According to r²SCAN molecular dynamics, the recoil ejection of AlBr from the surface of aluminum (110) (clean starting surface, added bromine coverage 6.7 nm⁻²) (AlBr kicked as a unit along the outward surface normal, shared ligands included, bound by 7 Al-Al, 1 Al-Br and 1 Br-Al bonds, Al 2.24 Å below the topmost atom, 0.90 nm² supercell, T = 0 K, one 3.651 eV recoil trajectory) has a m(AlBr) within the atomic spheres at t = 195.98 fs of 0.00 Bohr magnetons, a m(AlBr) within the atomic spheres at t = 246.62 fs of 0.00 Bohr magnetons and a m(AlBr) within the atomic spheres at t = 305.06 fs of 0.00 Bohr magnetons.